B-Nb2O5 [C2/c], interstitial Ar by r²SCAN (remark: the guest may have taken a host atom's site) -> nearest-neighbour distance d_NN of Ar (neighbour: O), charge +3 2.53 angstrom, nearest-neighbour distance d_NN of Ar (neighbour: O), charge +2 2.51 angstrom
tetragonal BaTiO3 [P4mm], Mn on Ba's site by HSE06 (remark: the perfect host is probably unstable at 0 K) -> nearest-neighbour distance d_NN of Mn (neighbour: O), charge +1 1.88 angstrom, off-centre displacement of the Mn atom at charge +1 1.35 angstrom, nearest-neighbour distance d_NN of Mn (neighbour: O), charge 0 2.13 angstrom, off-centre displacement of the Mn atom at charge 0 0.92 angstrom, nearest-neighbour distance d_NN of Mn (neighbour: O), charge -1 2.12 angstrom, off-centre displacement of the Mn atom at charge -1 0.92 angstrom
cluster of 4 iridium atoms on the (0001) face of α-Al2O3 fluorinated with 15.3 bridging fluorine atoms per square nanometer, most favorable adsorption geometry found, cluster unreacted with the surface by rev-vdW-DF2 (remark: the same calculation in r2SCAN+rVV10 missed its lab check) -> energy gain per atom on clustering of isolated adatoms (positive if clustering is favorable) 3.61 eV, energy cost of splitting off one atom as an isolated adatom 5.53 eV, excess energy per atom relative to the bulk metal 3.93 eV, E_b = (E_slab + n E_atom − E_cluster/slab)/n 3.78 eV, splitting energy into 2-atom + 2-atom adsorbed clusters 4.76 eV
amorphous Y2O3, one triplet O2 molecule, at one cell's lowest site, centred 2.32 Å from the nearest atom of the undisturbed glass, closest contact O to O 2.40 Å, at rest by r2SCAN+rVV10 (remark: a learned potential made the glass; bonds of the glass change; the search can miss sites where the gas takes an electron or reacts; the gas is partly an ion, which semilocal DFT favours; some of the gas's spin passes to the glass) -> overall charge on the molecule by Bader partitioning -0.60 e, on-molecule spin as a fraction of the free-molecule spin (S/S_free) 0.69, intramolecular bond distance 1.295 angstrom, largest single-atom displacement of the glass network 0.61 angstrom, glass strain energy 0.51 eV
adsorbate-free Mo (110) facet, Hf atom (bonded to 3 N and C, and to 3 Mo of the surface) of intact adsorbed HfCp(NMe2)3, surface coverage 0.89 nm⁻² by RPBE ΔSCF on r2SCAN+rVV10 geometries (remark: its lab check passed, but had no case like this; partly dissociated, with a bond stretched by over 18%; its calibration, in a metal, may not carry over; less sure for a transition metal in a compound) -> Hf 4f7/2 core-level binding energy relative to E_F (calibrated against one experimental peak) 15.00 eV
As vacancy close to the interface between Al2O3 and the As-terminated GaAs(001) surface, IF 1, upper As-terminated (001) GaAs face against Al2O3, depth 0.7 Å in GaAs, NN: 2 Al, 2 Ga by TASK (remark: one site in one model; includes a wider rearrangement of the stack; the defect moves or rebonds away from this site; the same calculation in HSE06 missed its lab check) -> effective U for charge state 0 0.66 eV
β-Si3N4(0001) with 6.0 NH2 and 6.0 NH per nm², etch step (*N)2(*NH)SiH + HF(g) → (*N)2SiHF···*NH2 (HF adding across the Si-N back bond (to *NH)), 1.50 nm² cell by r2SCAN+rVV10 (remark: this method missed its lab check on barriers; a higher saddle may lie on the way) -> energy barrier from the adsorbed reactants to the transition state 1.19 eV
Si-centred dangling bond with O₂Si back-bonds near the interface of SiO2 grown on Si(110), 1.4 Å into the amorphous SiO2 from interface 1, total charge 0, reaction: among the atoms of Si• + H2S, a step that breaks S-H and forms Si-H by r2SCAN + transition-state theory with a kT/h prefactor (remark: one path at one site in one model; a more direct path may be much lower; the products have a lower arrangement; not checked against measurements) -> base-10 logarithm of the reverse rate constant (s⁻¹) including zero-point energy at 125 °C 9.5, base-10 logarithm of the reverse rate constant (s⁻¹) including zero-point energy at 400 °C 11.1
I/Si(100), coverage 10.2 I nm⁻², adsorbed on the clean p(2×2) buckled-dimer reconstruction, periodic surface cell, 1.18 nm² in area by r2SCAN+rVV10 (remark: a rebuilt layer, which a real surface needn't reach) -> broken backbonds per supercell 6
rutile GeO2, interstitial sulfur atom, minimum-energy geometry along the jump path by r²SCAN (remark: a rival form or path lies close; not checked against measurements) -> lowest principal elastic dipole moment at charge 0 (positive sign: defect expands the lattice) 18.2 eV, intermediate principal elastic dipole component, charge 0 (sign convention: positive = expansive) 27.4 eV, highest principal component of the elastic dipole tensor, P_max (charge state 0, positive for expansion of the host) 54.1 eV
amorphous In-Zn oxide (In:Zn = 1:5), Zn atom (bonded to 4 O; 3.97 Å from the defect) at an O vacancy holding two H (charge 0; as two H on metals; the missing O was bonded to 4 Zn; nearest metals Zn at 1.9 Å, Zn at 1.9 Å, Zn at 2.3 Å, Zn at 2.4 Å and Zn at 3.1 Å) by HSE06 on r2SCAN geometries (remark: such values missed their lab check; a learned potential made the glass) -> ⁶⁷Zn C_Q -14.4 MHz
low-density amorphous structure of InGaZnO4 at 4.75 grams per cubic centimetre, In atom (neighbours O at 2.10, 2.10, 2.22, 2.23, 2.23 and 2.24 Å; nearest metal Ga at 3.02 Å; 5.2 Å from the defect) at an O vacancy holding one H (charge 0; as H on metal; the missing O was bonded to 1 In, 1 Ga and 1 Zn; nearest metals In at 2.1 Å, Zn at 2.1 Å, Ga at 3.0 Å, Ga at 3.5 Å and Zn at 3.7 Å) by LAK on r2SCAN geometries (remark: not checked against measurements; a learned potential made the glass; the isotropic part lacks core polarization; this form is never the stable one in HSE06) -> Fermi contact term for ¹¹⁵In 55.9 MHz, principal ¹¹⁵In hyperfine coupling constant of least magnitude 52.8 MHz, intermediate-magnitude principal value of the ¹¹⁵In hyperfine tensor 53.4 MHz, strongest principal hyperfine coupling to the indium-115 nucleus 61.5 MHz
a-Ga-Zn-O (cation ratio Ga:Zn = 2:1), O atom (bonded to 3 Ga at 1.86 to 1.96 Å), pristine structure from quench run 4 by HSE06 on r2SCAN geometries (remark: such values missed their lab check; a learned potential made the glass) -> ¹⁷O quadrupole coupling constant (C_Q) 5.31 MHz
fragmentation of adsorbed Al(CH2CHCH2)(CH3) into Al(CH3) and CH2CHCH2 adspecies on Al-terminated NiAl(100) by r2SCAN+rVV10//rev-vdW-DF2 (remark: the same calculation in rev-vdW-DF2 missed its lab check; the top lies below the separated reactants or products) -> E_TS − E_IS, with the adsorbed reactant as initial state -0.04 eV
hydroxylated wurtzite ZnO(0001) surface with 5.6 OH per nm² in bridge sites, surface O atom (bonded to H and Zn; accepting 2 H bonds from O; 0.6 Å above the adsorbate-free surface's top heavy atom) beside intact adsorbed HCOOH, surface coverage 0.92 nm⁻² by HSE06 ΔSCF on r2SCAN+rVV10 geometries (remark: the slab has an unscreened polarization field; the slab's own field lowers the top's lines by roughly 0.2 eV against the substrate's; at best metastable, as a reacted form is lower; a bond of the surface opens) -> O 1s core-level binding energy (CLBE, from the surface's pre-adsorption vacuum level, aligned to one measured peak) 534.60 eV, O 1s CLS relative to the substrate component 1.49 eV
monoclinic HfO2(001) after amination, bearing bridging NH2 at 3.8 nm⁻² and bridging OH at 3.8 nm⁻², band of the Hf-O stretch of O bonded to Hf and Mo (mixed with the skeletal bend at Mo bonded to Cl, N and four O; the lower in wavenumber of 2 such; one mode per cell) at the reacting site after the step N-H* + MoO2Cl2 → N-MoO2Cl* + HCl, computational cell 1.1 nm² in area by rev-vdW-DF2 (remark: not checked against measurements; the product may have lower forms; less sure, as it couples to atoms that were held) -> I_IR per cell (E ⊥ surface) 1.6 km/mol
third transition state in the aqueous oxidation of the Ge-Ge bond of GeH(OH)2-GeH3 (a cluster model of germanium) by H2SO5, 3 further explicit waters, etchant at 1 mol/L, its parts already together, multistep oxidation; at this point: 2 Ge-O bonds form, Ge-Ge breaks and O-O breaks by ωB97M-V/SMD//B3LYP-D4 (remark: probably too high, as this functional overestimates saddles with a long O-O bond) -> Ge-Ge Wiberg bond order (bond to the leaving group) 0.64, partial charge on the central Ge from IAO population analysis 1.13 e, intrinsic atomic orbital (IAO) charge of the departing germanium 0.37 e, Wiberg bond index of the forming Ge–O bond 0.08
unsupported (111) nanosheet comprising 6 cationic layers of m-ZrO2 (P21/c), bare, doped with 2 N for O and 1 O vacancy per 49 Å² cell, dopants in the second cation layer by one-shot HSE06 on r2SCAN+rVV10 orbitals and geometries (remark: the same calculation in r2SCAN+rVV10 missed its lab check; includes a lasting rearrangement of the host; includes a move of the O vacancy to the surface) -> energy change on dopant segregation from the middle of the slab (negative if energetically preferred) -0.377 eV per N
the reaction CoCl2* + Si* → CoCl* + SiCl* on Co/Si-terminated CoSi(100) precovered with 13.7 Si per nm², 1.17 nm² cell by harmonic transition-state theory on optB88-vdW//rev-vdW-DF2 (remark: the same calculation in rev-vdW-DF2 missed its lab check on clean surfaces' barriers; the surface itself rearranges; the layer rearranges into a higher form than its reference, and a lower one may exist; the barrier may be too high, as the path starts above the reactants' lowest state; a lower path, on which other bonds change too, may exist; the path may rise further; the barrier may be too low, as DFT didn't follow the whole path; only an estimate, as no saddle converged) -> common logarithm of the rate constant of the back reaction in s⁻¹ per site, at 300 °C and unit coverages -3.3
hexagonal La2O3, pair made of substitutional hafnium on the lanthanum site and substitutional hafnium on the lanthanum site, charge -1, spin 1/2, about C1 symmetry, nucleus: La with 7 O at 2.35 to 3.13 Å, 3.65 Å from the atom with the most spin by DD-PBE0 on HSE06 geometries (remark: this charge is never the stable one; the cell is far too small for this state; the isotropic part lacks core polarization) -> isotropic hyperfine constant a_iso of ¹³⁹La 48.5 MHz, lanthanum-139 axial hyperfine parameter b (with A∥ = a + 2b) 8.17 MHz
SiO2(101) (α-cristobalite, 4.9 single silanols/nm²), band of the antisymmetric C-H stretch of CH3 bonded to In (4 modes per cell) at the reacting site after the step O-SiMe3* + InMe3 → O-InMe2* + SiMe4 (earlier: SiMe3(NMe2) binds at O-H and loses NMe2 as HNMe2), computational cell 1.6 nm² in area by rev-vdW-DF2 (remark: the product may have lower forms) -> average length of the stretching bonds 1.099 angstrom
the aqueous cleavage of the Si-Si bond of SiH2(OH)-SiH3 (a cluster model of silicon) by HF2⁻ with NH4⁺, 3 further explicit waters, etchant at 1 mol/L, its parts already together, associative path by PBE0-D3(BJ)/SMD//B3LYP-D4 (remark: this method missed its lab check; rough, as its top isn't a saddle) -> overall free-energy barrier ΔG‡ (25 °C, largest climb from the reactants or any earlier minimum) 78.1 kJ/mol, log10 of the Eyring rate constant per bond (s⁻¹) at 25 °C and 1 M preassociated etchant -0.9
thermal ALD of Co on Co(0001) from Co(tmeda)Cl2, then AlH3(N(CH3)3), doses: 10 Pa for 2 s then 100 Pa for 10 s, with 5 s purges, tmeda: tetramethylethylenediamine by a mean-field microkinetic model on rev-vdW-DF2 (worse than guessing on published processes) (remark: this model missed its lab check; the model has no sink for the precursor's carbon, so any that stays limits growth; some by-products' volatility is assumed; saturation is unsure, as dense layers rebuild the surface; by-products leave only because the model's crowding weakens their binding; unlimited, CVD-like growth from an endless supply of gas, off the film's composition, with solid C favoured; the co-reactant alone keeps depositing its own metal) -> net GPC (Co, 300 °C) 41 atoms/nm², net GPC (Co, 400 °C) 40 atoms/nm²
cubic BN, pair made of substitutional magnesium on the boron site and substitutional carbon on the nitrogen site, q = -1, S = 1/2, approximately C_3v symmetry by DD-PBE0 on HSE06 geometries -> net spin magnetization summed over all B sites 0.03 electrons, net spin magnetization summed over all C sites 0.64 electrons, net spin magnetization summed over all Mg sites 0.09 electrons, net spin magnetization summed over all N sites 0.24 electrons
gaseous Fe(OAc)3⁺, triplet, cation of: tris(acetato)iron by PBE0-D3(BJ)//ωB97X-D3(BJ) (remark: the quintet is spin-contaminated, so the true gap may differ much) -> quintet-state electronic energy with respect to the triplet state 0.49 eV
gaseous GaH2(OH2), name: aquadihydridogallium by binary-encounter-Bethe (BEB) theory on G0W0 levels//ωB97X-D3(BJ) (remark: not checked against measurements) -> electron energy at the ionization cross section maximum 72 eV
elementary reaction AlCpCl2* → AlCl2* + (Cp)* at the Al/Ru-terminated (110) face of RuAl by RPBE//rev-vdW-DF2 -> E_TS relative to the gas-phase reactant -1.17 eV
ordered Hf0.5Zr0.5O2 [Pc], pair made of substitutional silicon on the hafnium site and substitutional aluminum on the hafnium site, polar orthorhombic phase, Hf and Zr in alternate (001) planes, charge 0, spin 1/2, about C1 symmetry, nucleus: Si with 4 O at 1.67 to 1.70 Å, part of the defect, 2.86 Å from the atom with the most spin by r2SCAN on HSE06 geometries (remark: a lower, rearranged state exists; the isotropic part lacks core polarization) -> ²⁹Si Fermi contact term 1.52 MHz, anisotropic ²⁹Si hyperfine constant b (A∥ = a + 2b) -0.40 MHz
water attack on the SiF2-NH Si-N bond of the cyclic silicon nitride cluster SiF2NH(SiH2NH) in aqueous solution, associative mechanism, in pure water, 3 extra water molecules treated explicitly by ωB97M-V/SMD//B3LYP-D4 (remark: this method missed its lab check; the change with temperature is unreliable; ωB97M-V's Si-N barriers are far below those from measured etch rates) -> overall free-energy barrier ΔG‡ (80 °C, largest climb from the reactants or any earlier minimum) 37.2 kJ/mol, decadic logarithm of the Eyring–Polanyi rate per bond in s⁻¹ at 80 °C in neat water 7.4, overall free-energy barrier ΔG‡ (160 °C, largest climb from the reactants or any earlier minimum) 51.5 kJ/mol, decadic logarithm of the Eyring–Polanyi rate per bond in s⁻¹ at 160 °C in neat water 6.7
zinc-blende AlP [F-43m], Cd on Al's site, with the pure elements as reservoirs by r2SCAN with HSE06 band edges (remark: not checked against measurements) -> defect formation energy at mid-gap 1.87 eV, favored charge state for the Fermi level at the gap center -1 e
the reaction Me-amd* → CH3NC(CH3)NCH2* + H* on Cu(111), Me-amd: N,N'-dimethylacetamidinate by optB88-vdW//rev-vdW-DF2 (remark: not checked against measurements) -> surface reaction energy ΔE, each adsorbate in its own cell 0.70 eV
hydroxylated anatase TiO2(001) surface (4.7 terminal OH/nm²), N atom (in H3N2; bonded to 2 H and N, and to Ti of the surface; accepting an H bond from O) of the adsorbed product of the step OH* + N2H4 → NHNH2* + H2O, surface coverage 0.78 nm⁻² by r2SCAN on r2SCAN+rVV10 geometries (remark: the real surface's full reconstruction is left out; the product may have lower forms) -> ground-state q_Bader(N) -0.86 e, Bader charge of N with the core hole (hole charge included) -0.95 e, change in adsorbate Bader electron population from the ground state to the core-hole state (overestimates electron transfer) 0.35